Q: What does r2SCAN+rVV10 with HSE06 band edges give for Ag(111)/SnO2(101)?
A: The electron barrier height is -0.12 eV.
In the lab, Ag on SnO2 shows a Schottky barrier for electrons of 0.65 eV (298 K, photoresponse).

Q: What does r2SCAN+rVV10 with HSE06 band edges give for a film of Fe2P-type Pd2Si(11-21) on tetragonal MgF2(101) (remark: this method failed a lab check: a barrier's change between two metals on one substrate)?
A: The electron barrier height is 3.19 eV and the hole barrier height is 6.44 eV.

Task: estimate the HSE06 result for PtSi(110)/Si0.5Ge0.5(111), F interstitial at the interface (impurity sheet density 1.25×10¹⁴ cm⁻²) (remark: another sort of site lies lower; the Fermi level reaches a band edge; a lone dopant may differ; an idealized interface; the same calculation in r2SCAN failed its lab check).
Answer: Schottky barrier height for electrons 0.98 eV and p-type Schottky barrier height -0.06 eV

Q: What does r2SCAN with HSE06 band edges give for a Gd3Si5/O-terminated diamond(001) stack (remark: this method failed its lab check; 4f levels left out)?
A: The electron barrier height is 2.91 eV and the hole barrier height is 2.39 eV.

Q: What does r2SCAN+rVV10 with HSE06 band edges give for Cu(111)/LiCl(001)?
A: The electron barrier height is 4.03 eV.

Task: estimate the r2SCAN with HSE06 band edges result for Ni3Si on Si(001), with segregated Te (remark: this method failed its lab check).
Answer: electron barrier height 0.22 eV and hole barrier height 0.90 eV

Task: estimate the r2SCAN+rVV10 with HSE06 band edges result for Sr(111)/Ta2O5(100).
Answer: electron barrier height 0.43 eV

Q: What does r2SCAN+rVV10 with HSE06 band edges give for a film of cubic HfN(100) on low-BaSi2O5(100) (remark: this method failed a lab check: a barrier's change between two metals on one substrate)?
A: The electron barrier height is 0.28 eV and the hole barrier height is 6.40 eV.

Task: estimate the r2SCAN with HSE06 band edges result for an YIn3/Ge(001) stack (remark: this method failed its lab check).
Answer: electron barrier height 0.24 eV and hole barrier height 0.41 eV

Task: estimate the r2SCAN with HSE06 band edges result for TaSi2 on Si(001), with segregated Bi (remark: this method failed its lab check).
Answer: electron barrier height 0.49 eV and hole barrier height 0.63 eV

Task: estimate the r2SCAN+rVV10 with HSE06 band edges result for 1L-α-In2Se3 (tetrahedral In down)/Cu(100) (remark: this method failed a lab check: a barrier's change between two contacts, against spectra).
Answer: electron barrier height 0.252 eV and hole barrier height 1.286 eV

Task: estimate the r2SCAN+rVV10 with HSE06 band edges result for a film of hexagonal La(0001) on rhombohedral KTbS2(10-14) (remark: this method failed a lab check: a barrier's change between two metals on one substrate; 4f levels left out).
Answer: electron barrier height 0.35 eV and hole barrier height 2.79 eV

Task: estimate the r2SCAN with hybrid band edges result for amorphous Sc0.7Be0.3O0.82N0.35 on GaN (remark: a learned potential made the glass; this method failed a lab check: barrier for electrons).
Answer: electron tunneling barrier 1.246 eV

Task: estimate the r2SCAN with HSE06 band edges result for a ScGe/AlN(0001) stack (remark: this method failed its lab check).
Answer: electron barrier height 2.14 eV and hole barrier height 3.47 eV

Q: What does r2SCAN+rVV10 with HSE06 band edges give for P63/mmc Hf(10-10) on P4/nbm BaAl2Te4(100) (remark: this method failed a lab check: a barrier's change between two metals on one substrate)?
A: The electron barrier height is 0.30 eV and the hole barrier height is 1.71 eV.

Q: What does r2SCAN with HSE06 band edges give for a ScPt/AlN(10-10) stack (remark: this method failed its lab check)?
A: The electron barrier height is 2.28 eV and the hole barrier height is 3.33 eV.